## CF₂/a-HfO₂, clean amorphous surface, coverage 0.84 per nm², intact
r2SCAN+rVV10 results
remark: one small patch, and a learned potential made the glass; at best metastable, as a reacted form is lower in r2SCAN+rVV10
length of the shortest adsorbate-to-surface C-Hf bond: 2.40 Å
length of the shortest adsorbate-to-surface C-O bond: 1.44 Å
largest-magnitude change in C-F bond length on adsorption (signed): 0.082 Å

## CH₃CHCHC(CH₃)O adsorbed on η2-CuAl(001) terminated by Al and Cu (axes b < c < a)
detailed balance with unit sticking on RPBE//rev-vdW-DF2 results
remark: the same calculation in rev-vdW-DF2 missed its lab check on binding energies
lg(k_des/s⁻¹) at T = 200 °C: 2.6
lg(k_des/s⁻¹) at T = 300 °C: 5.5
lg(k_des/s⁻¹) at T = 400 °C: 7.4

## zinc-blende-type Al₀.₆₇Sc₀.₃₃N alloyed with Ca and Hf at cation fractions of 8.33% and 8.33%, respectively, stress-free, one quasi-random Al24Sc16Hf4Ca4N48 cell
PBEsol results
remark: not checked against measurements
cell length a: 4.645 Å

## (101)-oriented α-cristobalite SiO₂ with a single-silanol surface concentration of 4.9 × 10¹⁴ cm⁻², Si atom (in C3H9O5Si; bonded to 3 O, and to O of the surface) of the adsorbed product of the step O-SiMe(OMe)2* + O3 → O-Si(OMe)2(OOOMe)* (earlier: SiMe(OMe)3 binds at O-H and loses OMe as MeOH), coverage 0.61 per nm²
r2SCAN+rVV10 results
remark: the product may have lower forms
Si-O bond length (min): 1.62 Å
max. Si-O bond distance: 1.65 Å
Si–O bond length to the surface: 1.60 Å
Δz above the uppermost heavy atom of the adsorbate-free surface: 1.2 Å

## amorphous In-Ga mixed oxide with a molar In-to-Ga ratio of 2:1, In atom (with a share of the trapped electrons; neighbours O at 2.15, 2.28, 2.38 and 2.41 Å; nearest metal In at 3.02 Å; 3.02 Å from the defect) at interstitial H (charge -1; as a hydroxyl; nearest metals In at 2.8 Å, In at 2.8 Å, In at 3.0 Å, In at 3.0 Å and In at 3.2 Å)
HSE06 on r2SCAN geometries results
remark: such values missed their lab check, which had only other elements; a learned potential made the glass; metals trap two of the electrons, and in HSE06 such forms are almost never as stable as charge +1; includes a lasting rearrangement of the glass
¹¹⁵In quadrupolar coupling constant C_Q: -374 MHz
electric field gradient asymmetry parameter: 0.30

## Cu (space group Fm-3m), ordered alloy with Nb on 1 of 16 Cu sites, neutral Cu15Nb cell of symmetry Im-3m, in tension along [110], other stresses relaxed
r2SCAN results
ε_trans (⊥ load, ⊥ [001]) at ε_axial = +1%: 0.2 %
ε_trans (⊥ load, ⊥ [001]) at ε_axial = +2.5%: 0.5 %
ε_trans (⊥ load, ⊥ [001]) at ε_axial = +5%: 1.2 %
ε_trans (⊥ load, ⊥ [001]) at ε_axial = +6.2%: 1.7 %
ε_trans (⊥ load, ⊥ [001]) at ε_axial = +7.5%: 2.4 %
ε_trans (⊥ load, ⊥ [001]) at ε_axial = +10%: 4.7 %

## vacant O site near the interface of amorphous Al₂O₃ on bixbyite-phase In₂O₃(001), 5.2 Å into the amorphous Al2O3 from interface 1
HSE06 results
remark: one site in one model; shallow levels aren't counted; the defect moves or rebonds away from this site; a lower structure may be missing
thermodynamically stable charge state for all Fermi levels in the gap of bixbyite In₂O₃: 2 e

## amorphous Ga-Zn mixed oxide with a molar Ga-to-Zn ratio of 1:1, O atom (neighbours Ga at 1.89 Å (which has 5 O), Ga at 1.97 Å (4 O), Zn at 2.05 Å (4 O), Zn at 2.11 Å (4 O)), defect-free, quenched sample 7, 1 eV broadening, energy scale calibrated to ZnO's measured peak
LAK with a full core hole on r2SCAN geometries results
remark: such values missed their lab check; a learned potential made the glass
leading-edge position of the O K-edge XAS at σ_abs = 0.25 Mb: 532.62 eV
O K-edge absorption centroid position in the 528–548 eV window: 538.64 eV
position of the 1st of 2 absorption peaks at the O K edge: 535.0 eV
O K-edge NEXAFS peak energy (2nd peak out of 2): 538.9 eV

## nitrogen substituting for oxygen together with added hydrogen near the amorphous Al₂O₃/amorphous In₃GaZn₂O₈ interface, 0.1 Å into the amorphous In3GaZn2O8 from interface 1
HSE06 results
remark: one site in one model; a metastable level; the passivant doesn't stay bonded at the defect; includes a wider rearrangement of the stack; this method missed its lab check
(+3/+2) charge transition level above the a-In₃GaZn₂O₈ VBM: 1.16 eV

## IrAl (space group Pm3̄m, cubic), Rh_Al
optB86b-vdW on r2SCAN geometries results
remark: not checked against measurements; may not be converged with the cell's size
heat of solution of rhodium (references: bulk Rh and bulk Al): 2.54 eV

## InSb (F-43m) with Sc on 3.12% of the In sites (4.5×10²⁰ cm⁻³), periodic array of neutral dopants, at the undoped r2SCAN+rVV10 lattice, no spin-orbit coupling
r2SCAN results
remark: not checked against measurements
VBM energy of the doped crystal relative to the pristine VBM, after alignment at the host cores: -0.077 eV
unfolded weight at the valence band edge Ev: 94 %
percentage contribution of scandium to the valence band maximum (VBM): 3.5 %
host-core-aligned shift of the conduction band minimum (CBM) with doping: 0.090 eV
retained spectral weight at the conduction band minimum (CBM): 93 %
scandium character of the conduction band edge: 0.3 %

## splitting of surface-bound CH₃OH into surface-bound CH₃O and one hydrogen adatom on iridium (211) precovered with methylcyclopentadienyl at an areal density of 1.6 nm⁻², 1.82 nm² cell
optB88-vdW//rev-vdW-DF2 results
remark: the same calculation in rev-vdW-DF2 missed its lab check on clean surfaces' barriers; any barrier to entering the layer is left out
transition-state energy referenced to the vapor-phase reactant: -0.37 eV

## product complex of the gas-phase ligand exchange Sc(N(CH3)2)3 + Zn(C2H5)2 → Sc(N(CH3)2)2(C2H5) + Zn(N(CH3)2)(C2H5), singlet
r2SCAN-D4//ωB97X-D3(BJ) results
remark: not checked against measurements
enthalpy at 298 K with respect to the infinitely separated reactants: -123.4 kJ mol⁻¹

## wurtzite aluminum nitride, (Ge_Al + Y_Al) complex, charge 0, spin 1/2, about C1 symmetry, nucleus: N with 3 Al at 1.87 to 1.91 Å and 1 Ge at 1.96 Å, 1.96 Å from the atom with the most spin
PBEsol on HSE06 geometries results
remark: this charge is never the stable one
¹⁴N isotropic hyperfine coupling constant: 57.2 MHz
¹⁴N anisotropic hyperfine constant b (A∥ = a + 2b): 4.16 MHz
e²Qq/h (¹⁴N): 1.62 MHz
spin-up minus spin-down electron count in the atom's Voronoi cell: 0.105 electrons

## gaseous MoCpMe(CO), name: carbonyl(cyclopentadienyl)(methyl)molybdenum
binary-encounter-Bethe (BEB) theory on G0W0 levels//ωB97X-D3(BJ) results
remark: not checked against measurements; a ground state's spin is unsure
Maxwell-averaged electron ionisation rate coefficient ⟨σv⟩ at Te = 2 eV: 1.7e-15 m³/s
Maxwell-averaged electron ionisation rate coefficient ⟨σv⟩ at Te = 3 eV: 9.2e-15 m³/s
Maxwell-averaged electron ionisation rate coefficient ⟨σv⟩ at Te = 5 eV: 4.5e-14 m³/s
Maxwell-averaged electron ionisation rate coefficient ⟨σv⟩ at Te = 10 eV: 2e-13 m³/s

## monoclinic P21/c ZrO₂ co-doped with Y (6.25%) and W (3.12%) on the cation sublattice, stress-free, one quasi-random Zr29Y2WO64 cell
r2SCAN+rVV10 results
Y effective coordination number: 6.7
average bond length of Y: 2.254 Å
Zr effective coordination number: 6.7
average bond length of Zr: 2.142 Å
W effective coordination number: 6.2
average bond length of W: 1.966 Å

## h-boron nitride, (Al_B + Be_B) complex, at the measured lattice, charge -1
r2SCAN results
remark: such values missed their lab check
N 1s XPS binding energy shift from the pristine host (initial-state approximation, one atom 0.7 Å away from the defect center): -1.87 eV
N 1s XPS binding energy shift from the pristine host (initial-state approximation, one atom 2.3 Å away from the defect center): -2.17 eV
N 1s XPS binding energy shift from the pristine host (initial-state approximation, one atom 2.5 Å away from the defect center): -1.95 eV
N 1s XPS binding energy shift from the pristine host (initial-state approximation, one atom 2.6 Å away from the defect center): -2.32 eV
initial-state ΔEB(N 1s), defective minus perfect crystal, for a single atom 2.7 Å from the defect centre (lower signed value of 2 site types there): -1.77 eV
initial-state N 1s core-level shift (CLS, binding-energy scale) from pristine bulk for one atom in the shell 2.7 Å from the defect center, higher in value of the shell's 2 site classes: 0.02 eV

## single Sn adatom on the Ta(100) surface
transition-state theory on r2SCAN+rVV10 results
remark: this method missed its lab check on barriers; the prefactor is assumed, and may be tenfold off
adatom-surface atom exchange rate per path at 25 °C: 2.7e-26 s⁻¹
adatom-surface atom exchange rate per path at 100 °C: 1.2e-18 s⁻¹
adatom-surface atom exchange rate per path at 250 °C: 6.7e-10 s⁻¹
adatom-surface atom exchange rate per path at 400 °C: 4.7e-05 s⁻¹

## α-gallium nitride, (Cd_Ga + Si_Ga) complex, charge +1, spin 1/2, about C1 symmetry, nucleus: Cd with 4 N at 2.13 to 2.27 Å, part of the defect, 2.27 Å from the atom with the most spin
HSE06 results
remark: the isotropic part lacks core polarization
smallest-magnitude principal value of the ¹¹¹Cd hyperfine tensor: 354 MHz
intermediate-magnitude principal value of the ¹¹¹Cd hyperfine tensor: 495 MHz
cadmium-111 principal hyperfine constant largest in magnitude: 504 MHz

## SiH₂I₂(ads) → SiH₂I(ads) + I(ads) over Cp-precovered (1.9 per nm²) Co/Si-terminated CoSi(100), 1.56 nm² cell
r2SCAN+rVV10//rev-vdW-DF2 results
remark: the same calculation in rev-vdW-DF2 missed its lab check on clean surfaces' barriers; it may split as it lands; the barrier may be too high, as the path starts above the reactants' lowest state; the slab's lower magnetic state isn't used
reaction barrier measured from the adsorbed reactant: 0.69 eV

## bixbyite yttrium oxide, vanadium-on-yttrium substitution, on the Y site with 6 O neighbours at a mean 2.28 Å, net spin 1 μB at charge +1 and 2 μB at charge 0
DD-r2SCAN results
remark: such values missed their lab check
vertical PL energy, conduction band electron captured by the defect at q = +1: 2.57 eV
vertical defect-to-conduction-band transition energy, initial charge 0: 5.13 eV

## ordered Hf₀.₅Zr₀.₅O₂ (space group Pc, monoclinic), Au_Hf, net spin 1 μB at charge 0 and 0 μB at charge -1
HISS results
remark: such values missed their lab check
free-to-bound emission linewidth at 0 K (electron capture in charge state 0): 0.55 eV

## amorphous Al₂O₃ surface with OH at an areal density of 7.2 nm⁻², Mo atom (bonded to 4 N) of intact adsorbed Mo(NtBu)2(NMe2)2, coverage 0.45 per nm²
r2SCAN+rVV10 results
remark: one small patch, and a learned potential made the glass; the surface is metastable, as it has a lower form; at best metastable, as a reacted form is lower; a bond of the surface opens
Mo-N bond length (min): 1.74 Å
max. Mo-N bond distance: 2.16 Å
Δz above the uppermost heavy atom of the adsorbate-free surface: 1.1 Å

## a-In–Ga–Zn–O with cation ratio In:Ga:Zn = 2:3:1, Ga atom (with a share of the trapped electrons; neighbours O at 1.91, 1.93 and 1.98 Å; nearest metal Zn at 2.46 Å; 1.99 Å from the defect) at an O vacancy holding one H (charge -1; as H on metal; the missing O was bonded to 1 In, 2 Ga and 1 Zn; nearest metals Zn at 1.6 Å, Ga at 2.0 Å, Ga at 2.1 Å, In at 2.5 Å and Ga at 2.9 Å)
r2SCAN results
remark: such values missed their lab check; a learned potential made the glass; it may ionize in a larger cell; metals trap two of the electrons, and in HSE06 such forms are almost never as stable as charge +1
⁷¹Ga quadrupole coupling C_Q (eQV_zz/h): -26.7 MHz
electric field gradient asymmetry parameter: 0.39